DFT results

formula; symmetry; system; method; remark; result; lab value
trigonal BaLaSi2Zn2; #164; -; HSE06; -; near-Fermi-level density of states (DOS, window half-width ≈ 0.4 eV) 0.427 states/eV per atom; -
(010) monoclinic CdS3SeZn3 surface; #8; t_film = 5.9 Å; PBEsol; -; calculated band-gap energy 2.39 eV; -
HfSnS3Te; P3m1; -; optB88-vdW; doubtful; near-Fermi-level density of states (DOS, window half-width ≈ 0.4 eV) 0.280 states/eV per atom; -
TiZn3; P63/mmc; (0001) surface, 6.4 Å film; LDA; doubtful: it includes the strain energy of another functional's geometry; surface energy γ 1.77 J m⁻²; -
Fe4Co3Pd; I41/amd; -; PBEsol; -; net magnetization 2.09 μB/atom; -
trigonal As2Ga4PSb; #156; Te incorporated on the Sb sublattice (site 1 of 2), site fraction 1/6; LDA; -; calculated HOMO-LUMO gap 0.000 eV; -
tetragonal Ca2GaIn3Zn4; #115; neutral Ga-on-In antisite (5-fold site), supercell size: 30 atoms; r2SCAN; -; "mean outward NN displacement Δr around the defect -0.167 Å; maximum change in position of a host atom 0.189 Å"; -
tetragonal N5Nb4; #87; -; PBEsol; -; near-Fermi-level density of states (DOS, window half-width ≈ 0.4 eV) 0.242 states/eV per atom; -
(100) tetragonal Cu2HfPd5 surface; #139; t_film = 10.0 Å; N12; -; near-Fermi-level density of states (DOS, window half-width ≈ 0.2 eV) 0.255 states/eV per atom; -
Mg2Rh2Al; P4/mbm; neutral Rh-on-Al antisite, 40-atom cell, from the pure elements; r2SCAN+rVV10; doubtful: it includes the strain energy of another functional's geometry; E_form 2.43 eV; -
scheelite-type BaMoO4; I41/a; Fe substituting for Mo, 1 in 4; DD-RSH-CAM; -; "calculated widest gap in the density of states around E_F 5.172 eV; calculated HOMO-LUMO gap 5.172 eV; total magnetization of the cell 2 μB; maximum spin magnetic moment on a single atom 3.075 μB"; undoped BaMoO4 (scheelite, I41/a): optical gap = 4.47 eV (powder, ball-milled 30 min at 850 rpm, crystallite size 27 nm, UV-Vis absorption)
Ti3RhCo2Ir6; P2/m; -; PET-OMat-S (machine-learned potential); -; mean atomic volume 13.9 A^3/atom; -
tetragonal AlNi9Ta2; #123; Mn incorporated on the Ta sublattice, site fraction 1/8; r2SCAN; -; "unit cell dimension a 3.604 Å; cell length c 10.71 Å; mean dopant–neighbour distance over the 12 closest atoms 2.550 Å; volume change per atom -0.767 %"; -
A15 Mo3Pt; #223; Ga incorporated on the Pt sublattice, site fraction 1/8; r2SCAN; -; near-Fermi-level density of states (DOS, window half-width ≈ 0.4 eV) 0.910 states/eV per atom; -
triclinic S3Se5Sn8; #1; -; PET-OMAD-S (machine-learned potential); doubtful: it includes the strain energy of another functional's geometry; formation energy from the elements -0.45 eV per atom; -
orthorhombic BiNa2Rb; #59; -; r2SCAN+rVV10; doubtful: the gap is so narrow that the bands may be inverted; effective mass of electrons 0.07 m₀; -
orthorhombic Hg3SSe2; #36; -; PBEsol; -; calculated band-gap energy 0.00 eV; -
orthorhombic Al5Ga3P8; #38; Si incorporated on the Ga sublattice (site 2 of 2), site fraction 1/6; r2SCAN; doubtful; energy of substitution 1.56 eV; -
tetragonal BaPb3SSe3; #139; -; PBEsol; -; hole conductivity effective mass (directional harmonic mean) 0.147 m₀; -
tetragonal Pt2Ru3; #139; -; PBEsol; -; near-Fermi-level density of states (DOS, window half-width ≈ 0.4 eV) 1.075 states/eV per atom; -
Ta2Co; I4/mcm; Mg substituting for Co, 1 in 8; HSE06; -; energy of substitution 2.70 eV; -
tetragonal O4PtSn; #109; Fe incorporated on the Pt sublattice, 25% Fe doping; HSEsol; doubtful: the moment doesn't fit the electron count, so bands are partly filled on this k-mesh; "calculated widest gap in the density of states around E_F 1.899 eV; calculated HOMO-LUMO gap 0.000 eV; total magnetization of the cell 5.5 μB; maximum spin magnetic moment on a single atom 4.174 μB"; -
orthorhombic Cd2O4Sn; #55; Be incorporated on the Sn sublattice, site fraction 1/4; r2SCAN0; -; "calculated HOMO-LUMO gap 2.205 eV; total magnetization of the cell 2 μB; maximum spin magnetic moment on a single atom 0.679 μB"; -
orthorhombic AgAuCl4Cs2F2; #69; -; HSE06; doubtful: two programs disagree under PBEsol; hole conductivity effective mass (directional harmonic mean) 0.834 m₀; -
tetragonal AlBa2O6W; #139; neutral Ba-site vacancy, supercell size: 30 atoms; PBEsol; -; near-Fermi-level density of states (DOS, window half-width ≈ 0.4 eV) 0.317 states/eV per atom; -
(010) orthorhombic Au2CoLa5 surface; #55; t_film = 12.4 Å; r2SCAN; -; E_vac − E_F 2.62 eV; -
beta′-Mg9Si5; -; Pb incorporated on the Mg sublattice (4-fold site), site fraction 1/18; LDA; -; near-Fermi-level density of states (DOS, window half-width ≈ 0.4 eV) 0.196 states/eV per atom; -
cubic La7Mg; #225; neutral Mg-on-La antisite (next to 12 La), supercell size: 32 atoms; OFR2; -; near-Fermi-level density of states (DOS, window half-width ≈ 0.4 eV) 1.387 states/eV per atom; -
CsCl-type RuV; -; Zr incorporated on the vanadium sublattice, site fraction 1/16; PBEsol; -; near-Fermi-level density of states (DOS, window half-width ≈ 0.4 eV) 1.512 states/eV per atom; -
orthorhombic NbReS2Te2; #44; -; optPBE-vdW; doubtful: it includes the strain energy of another functional's geometry; formation energy from the elements -0.60 eV per atom; -
monoclinic C2MgO4; #14; neutral O-site vacancy (3-fold site), supercell size: 28 atoms; DD-r2SCANH; doubtful; calculated widest gap in the density of states around E_F 5.055 eV; -
(11-20) trigonal HfNTi surface; #156; t_film = 15.5 Å; PBEsol; -; near-Fermi-level density of states (DOS, window half-width ≈ 0.2 eV) 0.828 states/eV per atom; -